Simulation summary

According to r²SCAN on HSE06 geometries, interstitial Ir in monoclinic HfO2 [P21/c] (charge 0, spin 1/2, about C1 symmetry, nucleus: O with 3 Hf at 2.05 to 2.18 Å and 1 Ir at 2.47 Å, 2.47 Å from the atom with the most spin) (remark: this charge is never the stable one) has a local spin population from Voronoi analysis of 0.148 electrons.

At the PBEsol on HSE06 geometries level, a pair made of F on the O site and Ga on the Al site in theta-Al₂O₃ [C2/m] (charge 0, spin 1/2, on the Al site with 4 O at a mean 1.77 Å and the O site with 3 Al at a mean 1.83 Å, about Cs symmetry, nucleus: F with 2 Al at 1.85 Å, part of the defect, 2.21 Å from the atom with the most spin) (remark: this charge is never the stable one) shows a local spin population from Voronoi analysis of 0.112 electrons.

At the r²SCAN on HSE06 geometries level, Si on the La site in hexagonal La₂O₃ [P3̄m1] (charge 0, spin 1/2, about Cs symmetry, nucleus: La with 7 O at 2.39 to 2.85 Å, with the most spin, mean of 2 alike) (remark: this charge is never the stable one; probably depends on the cell's size) shows a local spin population from Voronoi analysis of 0.128 electrons.

At the PBEsol on HSE06 geometries level, a pair made of Ga on the Zr site and Hf on the Zr site in monoclinic ZrO₂ (charge 0, spin 1/2, about C1 symmetry, nucleus: Hf with 7 O at 2.04 to 2.27 Å, part of the defect, 5.76 Å from the atom with the most spin) (remark: a lower, rearranged state exists) shows a local spin population from Voronoi analysis of 0.000 electrons.